DFT results

At the transition-state theory on r²SCAN+rVV10 level, the reaction Ru(EtCp)(dmpd) → C14H19Ru* + H* (by C-H scission; Ru(EtCp)(dmpd) = (2,4-dimethylpentadienyl)(ethylcyclopentadienyl)ruthenium) at a full inhibitor layer of butylphosphonic acid (bound by BuPO3H2 → PC4H10O3* + ½ H2; 5.7 per nm²) on bare Ru(0001) (1.57 nm² cell, gas at 10 Pa) (remark: not checked against measurements; a surface atom is drawn up, over an unknown barrier; from a constrained structure, not a true saddle; the reference layer relaxed to a lower form; with estimated vibrations) shows a log10 of the prefactor of the reaction from the adsorbed state in s⁻¹ (250 °C) of 14.0 and a log10 of the rate constant of the reaction from the adsorbed state in s⁻¹ (250 °C) of -61.0. At the RPBE//rev-vdW-DF2 level, BBB(ads) → B2(ads) + B(ads) on Si-terminated RhSi(011) (MnP type, axes b < a < c) (remark: not checked against measurements) shows a reaction energy (each species adsorbed separately) of 0.77 eV. According to PBEsol, polar o-Hf₀.₅Zr₀.₅O₂ with 6.25% of the cations replaced by Al and 1.56% of the O sites left vacant as compensation (stress-free cell, one SQS of composition Hf₁₅Zr₁₅Al₂O₆₃, uniform +P to -P reversal, polar ↔ spacer layers) (remark: not checked against measurements) has a switching barrier of 42.8 meV per formula unit, an energy of the reversed state relative to the start, with the dopants left in place of 23.5 meV per formula unit and a spontaneous polarization (half the charge switched along c) of 44.6 μC/cm². At the r²SCAN molecular dynamics level, the recoil ejection of C from the surface of uncovered TiC(100) substrate (9.722 eV C recoil perpendicular to and away from the surface, outermost site, 5 C–Ti surface bonds, cell area 0.75 nm², 0 K, one run) shows a gain in potential energy (at 4.38 fs) of 0.94 eV, a gain in potential energy (at 9.17 fs) of 3.10 eV, a gain in potential energy (at 13.88 fs) of 5.00 eV, a gain in potential energy (at 20.71 fs) of 6.26 eV, a gain in potential energy (at 28.97 fs) of 7.13 eV and a gain in potential energy (at 37.34 fs) of 7.69 eV. According to rev-vdW-DF2, CH₃C(O)CHC(CH₂)O/Mo(111) (remark: this method missed its lab check) has a formation energy (against CH4(g), H2O(g) and H2(g)) of 2.47 eV. According to ωB97M-V//ωB97X-D3(BJ), the gas-phase dissociative ionization e⁻ + InBr3(NCMe) → InBr3 + MeCN⁺ + 2 e⁻ (NCMe: acetonitrile) (remark: not checked against measurements) has a thermochemical threshold energy at 0 K of 12.72 eV. At the r2SCAN level, an O atom (bonded to 1 In and 3 Zn; 3.06 Å from the defect) at an O vacancy (charge 0; the missing O was bonded to 2 In, 1 Ga and 1 Zn; nearest metals Ga at 1.5 Å, In at 1.9 Å, Zn at 2.0 Å, In at 2.6 Å and Ga at 3.0 Å) in amorphous In-Ga-Zn-O (In:Ga:Zn = 3:1:2) (remark: such values missed their lab check; a learned potential made the glass) shows a quadrupole coupling C_Q of ¹⁷O of -2.93 MHz and a field-gradient asymmetry η of 0.78. At the ωB97X-D3(BJ) level, gaseous NbO2⁺ (singlet, cation of: niobium dioxide) shows a zero-point energy of 0.161 eV. According to DD-RSH-CAM, Mn on Ge's site in zinc-blende GeSi (F-43m) (remark: less sure for a partly filled d or f shell; this method missed its lab check) has a transition level above valence band (0/-1) of 0.44 eV and a transition level below conduction band (0/-1) of 0.57 eV. At the optB88-vdW//rev-vdW-DF2 level, HI adsorbed on Si-terminated Mo3Si(110) (remark: the same calculation in rev-vdW-DF2 missed its lab check on binding energies; some starts fell apart, so it may be short-lived) shows a harmonic free energy of adsorption at 10 Pa (200 °C) of 0.53 eV, a harmonic free energy of adsorption at 10 Pa (300 °C) of 0.75 eV and a harmonic free energy of adsorption at 10 Pa (400 °C) of 0.96 eV. According to r2SCAN, the Pd3Si-terminated Fe2P-type Pd2Si(0001) / 7 atomic planes of N-terminated rock-salt TiN(111) / Pd3Si-terminated Fe2P-type Pd2Si(0001) junction (layers given from bottom to top, coincidence supercell of 3:13:3 surface cells, strain ≤ 2.6%, close-packed directions rotated by 7° then 7° from one crystal to the next, leads in twin orientation) (remark: an idealized interface) has an interlayer spacing (between the TiN and the upper Pd2Si) of 1.81 Å, a shortest N-Si distance (between the TiN and the upper Pd2Si) of 1.75 Å, a shortest N-Pd distance (between the TiN and the upper Pd2Si) of 2.07 Å, a shortest Ti-Si distance (between the TiN and the upper Pd2Si) of 2.72 Å and a shortest Ti-Pd distance (between the TiN and the upper Pd2Si) of 2.83 Å. At the ωB97M-V//ωB97X-D3(BJ) level, GaBr⁺ formation from gaseous GaBr₂⁺ by neutral loss of Br (remark: not checked against measurements) shows a dissociation energy at 0 K of 3.20 eV.